LaYRu2Sn2 (Cm); r2SCAN; plasma energy: 1.73 eV; rms Fermi velocity ⟨v_F²⟩^(1/2): 2.93 ×10⁵ m/s; electrical resistivity times electron MFP: 54.4 ×10⁻¹⁶ Ω m²; lowest plasma frequency ω<sub>p</sub>: 1.40 eV; ω<sub>p</sub>,max: 2.11 eV; figure of merit ρλ along the optimal transport axis: 41.8 ×10⁻¹⁶ Ω m²
CdICl2 (P-1); r²SCAN+rVV10; V/N: 31 Å3/atom
La<sub>8</sub>RuGa<sub>2</sub> (C2/m); r2SCAN; imaginary part of the interband dielectric function at 0.5 eV: 75; imaginary part of the interband dielectric function at 0.75 eV: 53; imaginary part of the interband dielectric function at 1 eV: 45; imaginary part of the interband dielectric function at 1.25 eV: 38; imaginary part of the interband dielectric function at 1.5 eV: 34; imaginary part of the interband dielectric function at 2 eV: 26
YPd<sub>4</sub>In<sub>3</sub> (P4/mmm); r2SCAN; Pd–In nearest-neighbor distance: 2.82 Å; Y–Pd nearest-neighbor distance: 2.94 Å
MgScTiS<sub>4</sub> (Imma); r2SCAN; average Bader volume per Mg atom: 6.4 Å³; average Bader volume per Sc atom: 10.0 Å³; average Bader volume per Ti atom: 9.9 Å³; average Bader volume per S atom: 29.8 Å³
Mn4Cu3CeO12 (No. 204); r²SCAN+U; Mn–O nearest-neighbor distance: 1.94 Å; Cu–O nearest-neighbor distance: 1.96 Å; Ce–O nearest-neighbor distance: 2.53 Å
SrLa<sub>3</sub>Cu<sub>2</sub>O<sub>8</sub> (Amm2); HSE06; calculated band gap: 0.8 eV
lutetium tungstate (C2/c); r2SCAN; Lu 5d orbital occupancy per atom: 1.1; barycentre of the filled part of the Lu 5d band referenced to the valence band edge E<sub>v</sub>: -3.12 eV; Lu 4f orbital occupancy per atom: 14; barycentre of the filled part of the Lu 4f band referenced to the valence band edge E<sub>v</sub>: -1.66 eV; W 5d orbital occupancy per atom: 3.1; barycentre of the filled part of the W 5d band referenced to the valence band edge E<sub>v</sub>: -3.92 eV
HfZr2IrCu2Al3 (Amm2); r2SCAN; E<sub>form</sub>: -0.7 eV atom⁻¹
Ca<sub>3</sub>GaN (Pm-3m); r2SCAN; ħω_p (intraband, unscreened): 3.65 eV; lowest plasmon energy: 7.02 eV; solar absorptance α<sub>s</sub> (opaque): 61 %; visible light transmittance of a 10 nm film: 64 %; average interband ε₂ between 800 and 2500 nm: 8.7
C<sub>20</sub>H<sub>10</sub>F<sub>2</sub>N<sub>2</sub>O<sub>2</sub> (P2<sub>1</sub>/c); r²SCAN+rVV10; E_above_hull: 248 meV atom⁻¹; cohesive energy: 5.63 eV atom⁻¹; theoretical density: 1.73 g/cc
FeRh<sub>4</sub>Si<sub>2</sub> (R-3m); r2SCAN; calculated band gap: 0.0 eV